Within DFT (r2SCAN), interstitial hydrogen in amorphous indium gallium zinc oxide (In:Ga:Zn = 1:2:1) (defect charge -1, H bridging Ga and In at 1.63 and 2.02 Å respectively, H to nearest O 2.73 Å) (remark: a learned potential made the glass; this method's wavenumbers just missed their lab check) is found to have a highest hydrogen mode frequency, harmonic of 1753 cm^-1 and a Bader charge of the hydrogen atom of -0.47 e. interstitial H in amorphous In-Ga-Zn oxide (In:Ga:Zn = 1:1:2) (charge -1, with H bonded to Zn at 1.71 Å, In at 1.91 Å, and 2.65 Å from the nearest O) was studied in DFT (r2SCAN) (remark: a learned potential made the glass; this method's wavenumbers just missed their lab check), where its highest hydrogen mode frequency, harmonic equals 1597 cm^-1 and its Bader charge of the hydrogen atom equals -0.46 e. an O vacancy holding one H in amorphous Ga-Zn oxide (Ga:Zn = 2:1) (charge +1, with H bonded to Zn at 1.63 Å, Ga at 1.79 Å, and 2.39 Å from the nearest O) was studied in DFT (r2SCAN) (remark: a learned potential made the glass; this method's wavenumbers just missed their lab check), where its highest hydrogen mode frequency, harmonic equals 1686 cm^-1 and its Bader charge of the hydrogen atom equals -0.47 e. Within DFT (r2SCAN), hydrogen interstitial defect in a-In-Ga-O, In/Ga = 3/1 (defect charge -1, H bridging Ga and In at 1.68 and 1.74 Å respectively, H to nearest O 2.27 Å) (remark: a learned potential made the glass; this method's wavenumbers just missed their lab check) is found to have a highest hydrogen mode frequency, harmonic of 2102 cm^-1 and a Bader charge of the hydrogen atom of -0.44 e. Within DFT (r2SCAN), an O vacancy holding one H in amorphous In-Zn oxide (In:Zn = 1:3) (charge -1, with H bonded to Zn at 1.67 Å, Zn at 1.74 Å, and 2.51 Å from the nearest O) (remark: a learned potential made the glass; this method's wavenumbers just missed their lab check) is found to have a highest hydrogen mode frequency, harmonic of 1473 cm^-1 and a Bader charge of the hydrogen atom of -0.46 e. one H substituting for O in amorphous In-Ga-Zn oxide (In:Ga:Zn = 3:1:1) (defect charge -1, H bridging Zn and In at 1.61 and 2.03 Å respectively, H to nearest O 2.44 Å) was studied in DFT (r2SCAN) (remark: a learned potential made the glass; this method's wavenumbers just missed their lab check), where its highest hydrogen mode frequency, harmonic equals 1568 cm^-1 and its Bader charge of the hydrogen atom equals -0.44 e. an O vacancy holding one H in amorphous InGaZnO4 (charge -1, with H bonded to In at 1.79 Å, and 2.63 Å from the nearest O) was studied in DFT (r2SCAN) (remark: a learned potential made the glass; this method's wavenumbers just missed their lab check), where its highest hydrogen mode frequency, harmonic equals 1520 cm^-1 and its Bader charge of the hydrogen atom equals -0.45 e. Within DFT (r2SCAN), one H substituting for O in amorphous In-Ga-Zn oxide (In:Ga:Zn = 2:1:2) (defect charge -1, H bridging Ga and Zn at 1.67 and 1.75 Å respectively, H to nearest O 2.64 Å) (remark: a learned potential made the glass; this method's wavenumbers just missed their lab check) is found to have a highest hydrogen mode frequency, harmonic of 1584 cm^-1 and a Bader charge of the hydrogen atom of -0.47 e. interstitial hydrogen in amorphous indium gallium zinc oxide (In:Ga:Zn = 2:1:3) (in charge state -1, with hydrogen bound to three zinc atoms (1.61, 1.86, 2.12 Å) and 2.37 Å from the nearest oxygen) was studied in DFT (r2SCAN) (remark: a learned potential made the glass; this method's wavenumbers just missed their lab check), where its highest hydrogen mode frequency, harmonic equals 1558 cm^-1 and its Bader charge of the hydrogen atom equals -0.42 e. a single H trapped at an O vacancy in amorphous In–Ga–O with an In:Ga cation ratio of 1:1 (in charge state +1, with hydrogen bound to three indium atoms (1.91, 2.13, 2.44 Å) and 2.61 Å from the nearest oxygen) was studied in DFT (r2SCAN) (remark: a learned potential made the glass; this method's wavenumbers just missed their lab check), where its highest hydrogen mode frequency, harmonic equals 1294 cm^-1 and its Bader charge of the hydrogen atom equals -0.49 e. Within DFT (r2SCAN), hydrogen interstitial defect in a-In-Ga-O, In/Ga = 2/1 (in charge state -1, with hydrogen bound to three indium atoms (1.85, 2.05, 2.13 Å) and 2.39 Å from the nearest oxygen) (remark: a learned potential made the glass; this method's wavenumbers just missed their lab check) is found to have a highest hydrogen mode frequency, harmonic of 1470 cm^-1 and a Bader charge of the hydrogen atom of -0.47 e. Within DFT (r2SCAN), an O vacancy holding one H in amorphous In-Ga-Zn oxide (In:Ga:Zn = 3:2:1) (charge +1, with H bonded to Zn at 1.64 Å, Ga at 1.72 Å, and 2.50 Å from the nearest O) (remark: a learned potential made the glass; this method's wavenumbers just missed their lab check) is found to have a highest hydrogen mode frequency, harmonic of 1701 cm^-1 and a Bader charge of the hydrogen atom of -0.45 e. Within DFT (r2SCAN), a single H trapped at an O vacancy in amorphous In–Zn–O with an In:Zn cation ratio of 2:1 (In–H–In bridge in charge state +1, bonds of 1.81 and 2.15 Å, min. H···O separation 2.58 Å) (remark: a learned potential made the glass; this method's wavenumbers just missed their lab check) is found to have a highest hydrogen mode frequency, harmonic of 1501 cm^-1 and a Bader charge of the hydrogen atom of -0.44 e. interstitial H in amorphous In-Ga-Zn oxide (In:Ga:Zn = 1:4:1) (charge -1, with H bonded to Ga at 1.80 Å, In at 1.92 Å, and 2.46 Å from the nearest O) was studied in DFT (r2SCAN) (remark: a learned potential made the glass; this method's wavenumbers just missed their lab check), where its highest hydrogen mode frequency, harmonic equals 1318 cm^-1 and its Bader charge of the hydrogen atom equals -0.46 e. Within DFT (r2SCAN), interstitial hydrogen in amorphous indium gallium zinc oxide (In:Ga:Zn = 1:3:6) (defect charge -1, H bridging Zn and In at 1.67 and 1.91 Å respectively, H to nearest O 2.54 Å) (remark: a learned potential made the glass; this method's wavenumbers just missed their lab check) is found to have a highest hydrogen mode frequency, harmonic of 1518 cm^-1 and a Bader charge of the hydrogen atom of -0.43 e. Within DFT (r2SCAN), a single H trapped at an O vacancy in amorphous In–Zn–O with an In:Zn cation ratio of 5:1 (defect charge -1, H bridging Zn and In at 1.64 and 1.91 Å respectively, H to nearest O 2.35 Å) (remark: a learned potential made the glass; this method's wavenumbers just missed their lab check) is found to have a highest hydrogen mode frequency, harmonic of 1635 cm^-1 and a Bader charge of the hydrogen atom of -0.44 e.